In2Sb4Te9 in Cm, sheet, 2 layers; sX-LDA; calculated bandgap energy: 0.5 eV
Ti2WCo in Cmmm; hybrid DFT (HSE06); calculated bandgap energy: 0.0 eV